HSE06 hybrid DFT run on orthorhombic MnSr₂IF₅ [#71] finished: formation energy per atom = -3.30 eV per atom